First-principles data

Sn diffusion along the coincidence interface of Ru(0001) with Ti-terminated TiN(111), matched at 16:13 surface cells, rotated by 13.9°, TiN strained by 0.3% and 0.3% by RPBE (remark: the same calculation in r2SCAN missed its lab check; an idealized interface) → Em of the substitutional Sn–Ru vacancy pair along [2-1-10] 2.27 eV, Em of the substitutional Sn–Ru vacancy pair along [01-10] 2.27 eV